Calculated properties

At the DFT (r2SCAN) level, a neutral Mg vacancy in Mg3Zr4 (P63/m) (28-atom cell) shows an average DOS within approximately ±0.4 eV of the Fermi level of 0.895 states/eV per atom. At the DFT (PBEsol) level, CaPtGa (P-6m2, #187) shows a lowest ω_opt(Γ) (< 0 if imaginary) of 99.58 1/cm. At the hybrid DFT (HSE06) level, Co3Zn (P4/mmm, #123) shows a computed electronic band gap of 0.00 eV. According to rVV10, a sheet of NiS2 (P21/c) (1 layer) (remark: doubtful) has a hole eff. mass (directional harmonic avg.) of 2.342 m0. According to r2SCAN+D3(BJ), an aluminum-on-indium substitution in tetragonal silver indium sulfide (on 1 of 8 sublattice sites) has an energy of substitution of -1.29 eV. According to DFT (PBEsol), InGa3As2Sb2 (Cm, #8) has an incompressibility of 55 GPa. At the rMS-RPBEl level, Te substituting for Se in a sheet of Th2S2SeH2 (1 in 4) shows an ionization potential of 7.08 eV. At the SG4 level, an indium-on-germanium substitution (5-fold site) in Ba2MgAu4Ge3 (C222, #21) (on 1 of 9 sublattice sites) (remark: doubtful: it includes the strain energy of another functional's geometry) shows an energy of substitution of 0.12 eV. According to HSE12s, the (110) surface of Ta2NbRu2Cu (P4mm) (8.5 Å film) has an average DOS within approximately ±0.2 eV of the Fermi level of 0.500 states/eV per atom. According to HSE06+D3(BJ), TaWS3Te (Cm, #8) (remark: doubtful: it includes the strain energy of another functional's geometry) has a formation energy per atom of -0.88 eV/atom. At the hybrid DFT (HSE06) level, a neutral iridium-on-silicon antisite (next to 8 Ru) in Ru7IrSi8 (Fmmm, #69) (supercell size: 32 atoms, reference: pure elements) (remark: doubtful: it includes the strain energy of another functional's geometry) shows a formation energy E_f of 2.95 eV. According to DFT (r2SCAN), Y3Pb2Si2 (P-1, #2) has a unit cell dimension a of 4.263 angstrom, a lattice constant b of 6.028 angstrom, a unit-cell parameter c of 7.777 angstrom, a density ρ of 7.047 g/cm^3, an average distance from each atom to its closest neighbor of 2.745 angstrom and an average bond length from Pb to its 9 closest atoms of 3.212 angstrom. At the DFT (LDA) level, Sn substituting for Al in ZrCu4Al (F-43m) (1 in 4) shows an average DOS within approximately ±0.4 eV of the Fermi level of 0.614 states/eV per atom. According to HSE12s, a 2D sheet of Hf3S4SeTe (Cm, #8) (layer count 1) has a computed Eg^dir of 0.904 eV. According to SevenNet-0 (machine-learned potential), Zr3SiO (Cmcm, #63) has a formation energy per atom of -1.49 eV/atom. At the DFT (r2SCAN) level, PdGeS2Se (C2/m) shows a computed width of the largest electronic gap close to EF of 1.262 eV and a computed HOMO-LUMO energy gap ΔEHL of 1.262 eV. At the optB88-vdW level, Ca substituting for Sr in infinite-layer SrCuO2 (P4/mmm) (1 in 8) shows an average DOS within approximately ±0.4 eV of the Fermi level of 0.195 states/eV per atom. According to DFT (PBEsol), the (001) surface of Y2PbTe4 (C2/m, #12) (t_film = 13.6 Å) has an electron affinity of 4.96 eV. According to WC, the (100) surface of Na2CrO4 (I-42m) (13.8 Å film) has an electron affinity of 3.64 eV. According to DFT (r2SCAN), the (10-10) surface of FeCo4Pt (P6/mmm, #191) (t_film = 3.5 Å) has an average DOS within approximately ±0.2 eV of the Fermi level of 0.846 states/eV per atom, a spin polarization P close to the Fermi level of -67.40 % and a largest local magnetic moment (spin contribution) of 3.205 Bohr magnetons. At the BEEF-vdW level, I substituting for Te (site 3 of 3) in Ag3VTe4 (Pmn21) (1 in 16) (remark: doubtful: it includes the strain energy of another functional's geometry) shows an energy of substitution of -0.38 eV. According to DFT (r2SCAN), the (010) surface of K2LiInAs2 (Cmce, #64) (t_film = 7.8 Å) has a computed Eg^dir of 0.907 eV. According to DFT (r2SCAN), L12 VIr3 has a formation energy per atom of -0.53 eV/atom. At the r2SCAN+D3(BJ) level, CuZnBi (Cmcm, #63) shows a V/N of 19.8 Å³/atom.